Calculated properties

Compound & Functional & Remark & Result \\
\hline
ligand dissociation Ru(CH$_{2}$C(CH)CH$_{2}$)(CO)$_{3}$* → Ru(CO)$_{3}$* + CH$_{2}$C(CH)CH$_{2}$* on the (10$\bar{1}$1) facet of Ru & harmonic transition-state theory on r2SCAN+rVV10//rev-vdW-DF2 & the same calculation in rev-vdW-DF2 missed its lab check on barriers; only an estimate, as no saddle converged & log₁₀ of the forward rate constant k$_{f}$ (s⁻¹) at 200 °C 8.4; log₁₀ of the forward rate constant k$_{f}$ (s⁻¹) at 300 °C 9.1; log₁₀ of the forward rate constant k$_{f}$ (s⁻¹) at 400 °C 9.7 \\
the reaction H2O* + F* → HF* + OH* on Mo(321) & harmonic transition-state theory on optB88-vdW//rev-vdW-DF2 & the same calculation in rev-vdW-DF2 missed its lab check on barriers & log10 k$_{fwd}$ (s⁻¹ per site, unit coverages) at 200 °C 6.2; log10 k$_{fwd}$ (s⁻¹ per site, unit coverages) at 300 °C 7.2; log10 k$_{fwd}$ (s⁻¹ per site, unit coverages) at 400 °C 7.9; log10 of the reverse rate constant in s⁻¹ at 300 °C, per site at unit coverages 10.4 \\